Formula & Symmetry & Case & Functional & Remark & Result \\
\hline
one N atom replacing one O atom in a-InGaZnO$_4$ cooled at a rate of 3 K ps⁻¹ & - & O site with Zn–O = 1.97 Å and In–O = 2.10, 2.27, 2.45 Å before defect formation & DD-PBE0 & a learned potential made the glass; not checked against measurements, and a related check on crystals missed; a single hole may be bound too weakly; one site in one model & (+/0) CTL below the CBM 1.34 eV; (0/−) CTL below the CBM 1.13 eV; (+/0) CTL above the VBM 2.16 eV; (0/−) CTL above the VBM 2.37 eV \\
clean W(110) & - & reaction ZrCl4 → ZrCl3* + Cl* at a full inhibitor layer of aniline (bound by aniline → C6H6N* + ½ H2; 2.0 per nm²), less one molecule per cell,, in-plane cell area 1.48 nm² & rev-vdW-DF2//r2SCAN+rVV10 & not checked against measurements & ΔE‡ relative to the separated reactants -3.20 eV; activation energy E$_a$ referenced to the adsorbed state 0.24 eV; ΔE$_{rxn}$ (separated reactants → adsorbed products) -3.20 eV \\
nitrided SiO2 on 4H-SiC(11-20) & - & O atom (bonded to 2 Si at 1.61 to 1.63 Å with an angle of 156°; 5.4 Å into the amorphous SiO2 from the interface) in a stack & hybrid DFT (HSE06) & one small model of the interface & O IAO charge (ground state) -0.92 e \\
baddeleyite (ZrO$_2$) & - & N interstitial (N$_{i}$), charge -2, spin 1/2, about C1 symmetry, nucleus: O with 4 Zr at 2.11 to 2.27 Å, 2.67 Å from the atom with the most spin & hybrid DFT (HSE06) & this charge is never the stable one & smallest-magnitude principal value of the ¹⁷O hyperfine tensor -8.08 MHz; intermediate-magnitude principal value of the ¹⁷O hyperfine tensor -8.21 MHz; ¹⁷O principal hyperfine coupling constant (largest in magnitude) -15.3 MHz; core spin-polarisation contribution to A$_{iso}$(¹⁷O) 1.59 MHz \\
surface reaction cyclo[CH(SiCl)CHCHCHCH]* → (C5H5)* + SiCl* over the Si-terminated (111) plane of NiSi$_2$ & - & - & optB88-vdW//rev-vdW-DF2 & not checked against measurements & ΔE of reaction with adsorbates at infinite separation 0.30 eV \\
free-standing rs-MgO(100) (bulk space group Fm-3m, thickness of 8 cation layers) & - & 2×2 slab, coverage of 1 NH$_3$ per 35 Å² on each face & r2SCAN+rVV10 & not checked against measurements & d_1,2 (cation layers numbered from the surface, mean of both surfaces) 2.078 Å; d_2,3 (cation layers numbered from the surface, mean of both surfaces) 2.100 Å; d_3,4 (cation layers numbered from the surface, mean of both surfaces) 2.095 Å; d_4,5 (cation layers numbered from the surface, mean of both surfaces) 2.096 Å \\
hydroxylated α-Al$_2$O$_3$(0001) surface with 15.3 bridging OH groups per nm² & - & band of the Al-O stretch of OH bonded to two Al (2 modes per cell) at the reacting site before the step O-H* + O-MoF5* → (O)2MoF4* + HF (earlier: MoF6 binds at O-H and loses F as HF), 1.4 nm² per periodic cell & r2SCAN+rVV10 & such values missed their lab check in r2SCAN+rVV10; less sure, as it couples to atoms that were held & intensity-weighted band centre (harmonic) 701 1/cm \\
gaseous C7H5N2 (SMILES N#Cc1ccc([NH])cc1) & - & - & ωB97M-V//ωB97X-D3(BJ) & not checked against measurements & EA_adiab 2.45 eV \\
m-HfO$_2$ & - & Gd substituting for Hf (Gd$_{Hf}$), atoms exchanged with reservoirs of the pure elements & hybrid DFT (HSE06) & a hybrid suits this metal reservoir poorly; the guest's 4f shell is frozen; not checked against measurements & defect formation enthalpy with the Fermi energy at midgap 1.41 eV; thermodynamically stable charge state at E$_F$ = E$_{VBM}$ + E$_g$/2 -1 e; ΔE$_f$(q = +1) with the Fermi energy at the VBM 2.67 eV; ΔE$_f$(q = -1) with the Fermi energy at the VBM 4.25 eV \\
beta-Si3N4 & P63/m & P on Si's site next to interstitial H, net spin 0 μB at charge 0 and 1 μB at charge -1 & DD-r2SCAN & it has rearranged away from the named sites; one charge is never the lowest (negative U); such values missed their lab check & vertical emission energy for radiative capture of an electron by the defect in charge state 0 0.12 eV; vertical optical transition energy for electron ionization at q = -1 4.12 eV; E$_{em}$ for hole capture at q = -1 (vertical, if radiative) 2.83 eV; E$_{abs}$ for hole photoemission to the valence band from q = 0 (vertical) 6.83 eV \\
clean Ru(0001) & - & reaction [C2H3O2]* + TiCl4 → Cl* + [C2H3O2]TiCl3* at a full inhibitor layer of acetic acid (bound by AcOH → C2H3O2* + ½ H2; 7.6 per nm²), less one molecule per cell,, lateral cell area 1.57 nm², under 10 Pa of gas & transition-state theory on rev-vdW-DF2//r2SCAN+rVV10 & not checked against measurements; from a constrained structure, not a true saddle; the product can fall back, so it assumes a further step that takes 1 s; with estimated vibrations & common logarithm of the net per-site reaction rate in s⁻¹ at 150 °C, competition from other reactions ignored 0.1; common logarithm of the net per-site reaction rate in s⁻¹ at 250 °C, competition from other reactions ignored -0.5; common logarithm of the net per-site reaction rate in s⁻¹ at 350 °C, competition from other reactions ignored -2.3 \\
amorphous InGaZnO_x (In/Ga/Zn molar ratio 3/1/2) & - & O atom (bonded to 1 In and 3 Zn; 3.69 Å from the defect) at an O vacancy (charge +2; the missing O was bonded to 2 In and 1 Ga; nearest metals Ga at 2.4 Å, In at 2.6 Å, Ga at 3.2 Å, In at 3.3 Å and Zn at 3.4 Å) & DFT (r2SCAN) & not checked against measurements; a learned potential made the glass; without the cell's charged background, about 0.2 eV higher per unit of positive charge; with the core hole its sign may differ & initial-state chemical shift of the O 1s binding energy from its mean in the defect-free film 0.33 eV; initial-state contribution to the O 1s binding energy shift, referenced to the same atom with no defect present 0.35 eV \\
reaction RhCp(CO)2* → RhCp(CO)* + CO* on Rh(111) precovered with 1.9 (Cp) per nm² & - & slab cell with a surface area of 1.57 nm² & harmonic transition-state theory on RPBE//rev-vdW-DF2 & may be too fast, as any rise to the separated fragments isn't counted & log10 of the forward rate coefficient in s⁻¹ at 200 °C 12.1; log10 of the forward rate coefficient in s⁻¹ at 300 °C 12.2; log10 of the forward rate coefficient in s⁻¹ at 400 °C 12.3; decadic logarithm of the reactive sticking coefficient at 300 °C in the absence of blocking by the layer 0.0 \\
Gd-substituted wurtzite GaN (8.33% cation-site substitution) & - & zero stress, one Ga$_{44}$Gd$_4$N$_{48}$ special quasirandom structure (SQS) & DFT (r2SCAN) & not checked against measurements & static relative permittivity ε$_r$ normal to c at constant strain 10.29; static dielectric constant parallel to c at constant strain, ε$_∥$^S 11.71 \\
rs-AlN with 8.33 cation% Cr & - & zero stress, one Al$_{44}$Cr$_4$N$_{48}$ special quasirandom structure (SQS) & DFT (PBEsol) & the same calculation in r2SCAN+rVV10 missed its lab check; an electronic state is unsure & energy difference from the wurtzite phase, E − E$_{wurtzite}$ 70.9 meV per formula unit \\
OH-terminated amorphous Ta$_2$O$_5$ (4.7 OH nm⁻²) & - & reaction O-H* + MoOCl4 → O-MoCl4(OH)*, in-plane cell area 1.27 nm² & optB88-vdW//r2SCAN+rVV10 & r2SCAN+rVV10 missed its lab check on barriers; one patch of a glass that a learned potential made; the slab has a lower form & ΔE‡ relative to the separated reactants -0.85 eV \\